{"formula": "VSn4Se10", "sg": "C2/m", "case": "sheet, 1 layer", "xc": "r2SCAN+D3(BJ)", "workfunction [eV]": 5.89}
{"formula": "ordered Ta1.5Nb0.5O5", "sg": "P1", "xc": "DD-RSH-CAM", "computed width of the largest electronic gap close to E_F [eV]": 5.218, "computed E_gap (HOMO-LUMO) [eV]": 5.218}
{"formula": "Heusler TiPd2Sn", "sg": "Fm-3m", "case": "(110) surface, 9.0 Å film", "xc": "HSE", "computed VBM–CBM gap [eV]": 0.00}
{"formula": "Mg2ScPd3", "sg": "P4/mmm", "case": "Pd_Mg^0 center, 24-atom supercell, referenced to the pure elements", "xc": "MS-B86bl", "remark": "doubtful: it includes the strain energy of another functional's geometry", "formation energy E_f [eV]": 0.69}
{"formula": "SrMgZn2Ge2", "sg": "P-3m1", "xc": "PET-OMat-S (machine-learned potential)", "bulk modulus [GPa]": 42}
{"formula": "ZrIr", "sg": "P21/m", "case": "Ir_Zr^0 center (14-fold site), 32-site supercell", "xc": "r²SCAN", "mean outward NN displacement Δr around the defect [Å]": -0.037, "largest displacement of a host atom [Å]": 0.270}
{"formula": "Pt3In4", "sg": "R-3m", "case": "Ga_In center (7-fold site), on 1 of 16 sublattice sites", "xc": "GGA-PBEsol", "DOS near E_F (about ±0.4 eV) [states/eV per atom]": 0.407}
{"formula": "CrCo5Ga4", "sg": "P4/mmm", "xc": "GGA-PBEsol", "remark": "without LO-TO splitting", "top zone-centre optical mode [cm-1]": 307}
{"formula": "TiTaO4", "sg": "P2/c", "case": "(001) surface plane, t_film = 5.0 Å", "xc": "HSE", "electron affinity [eV]": 3.69}
{"formula": "LiTlZnSe2", "sg": "C2/m", "case": "(010) surface, 6.2 Å film", "xc": "HSE12+SOC", "IP [eV]": 5.65}
{"formula": "famatinite Cu3SbS4", "sg": "I-42m", "case": "Pd substituting for Sb, 1 in 4", "xc": "HSE", "DOS near E_F (about ±0.4 eV) [states/eV per atom]": 0.154}
{"formula": "Co2Ni2InSb", "sg": "P-6m2", "case": "(11-20) surface plane, t_film = 6.4 Å", "xc": "GGA-PBEsol", "remark": "not the ground state", "total magnetic moment per atom [μB/atom]": 0.51}
{"formula": "ScRhPtSn", "sg": "I-4m2", "case": "(100) surface plane, t_film = 6.3 Å", "xc": "r2SCAN+D3(BJ)", "surface formation energy [J/m^2]": 1.85}
{"formula": "Sr3AgIn", "case": "(001) surface slab, ~11 Å thick ({110} of the parent tetragonal lattice), outermost In replaced by Ga", "xc": "vdW-DF-C09", "remark": "doubtful", "DOS near E_F (about ±0.2 eV) [states/eV per atom]": 0.925}
{"formula": "ordered PbSe0.8Te0.2", "sg": "Immm", "case": "(010) surface plane, t_film = 9.3 Å", "xc": "PET-OMat-S (machine-learned potential)", "surface formation energy [J/m^2]": 0.19}
{"formula": "BaSnNb2O8", "sg": "C2/m", "case": "(100) surface plane, t_film = 9.0 Å", "xc": "DFT-LDA", "electron affinity [eV]": 4.45}
{"formula": "MgPtAgGa", "sg": "F-43m", "xc": "HISS", "DOS near E_F (about ±0.2 eV) [states/eV per atom]": 0.241, "average Fermi velocity [10⁵ m/s]": 13.71}
{"formula": "ordered Ca3Si0.5Ge0.5N3", "sg": "R3", "xc": "PET-OMAD-S (machine-learned potential)", "bulk modulus [GPa]": 95}
{"formula": "Sr8Ca", "sg": "I4/mmm", "case": "(001) surface, 8.8 Å film", "xc": "PET-OMat-S (machine-learned potential)", "surface formation energy [J/m^2]": 0.31}
{"formula": "TaCu2Zn3", "sg": "P4/mmm", "xc": "TPSS", "DOS near E_F (about ±0.4 eV) [states/eV per atom]": 0.341}
{"formula": "TiVRh2", "sg": "P4/mmm", "xc": "GGA-PBEsol", "DOS near E_F (about ±0.4 eV) [states/eV per atom]": 1.246, "ΔE_mix vs. P4/mmm TiRh and P4/mmm VRh [meV per atom]": 43.60}
{"formula": "Ag8Sn", "sg": "I4/mmm", "case": "(001) surface, 4.1 Å film", "xc": "GGA-PBEsol", "remark": "doubtful", "DOS near E_F (about ±0.2 eV) [states/eV per atom]": 0.330}
{"formula": "ordered Hf0.5Zr0.5SiO4", "sg": "I-4", "xc": "GGA-PBEsol", "direction-averaged hole mass m_h (harmonic mean) [m_e]": 1.444, "highest phonon frequency at q = 0 for the cell used in the calculation [cm-1]": 880.4}
{"formula": "calcium fluoride (CaF2)", "sg": "Fm-3m", "case": "(311) surface plane, t_film = 11.4 Å", "xc": "r²SCAN", "IP [eV]": 7.62, "experiment": "CaF2 (Fm-3m): ionisation energy = 11.96 eV (printed as work function, Fermi energy plus half the gap)"}